Calculated properties

| Crystal | Space group | Case | Theory | Remark | Electronic density of states near the Fermi level (within about 0.4 eV) [states/eV per atom] |
|---|---|---|---|---|---|
| trigonal AsIn3P2 | No. 164 | neutral P vacancy, 24-atom supercell | LAK | doubtful | 0.265 |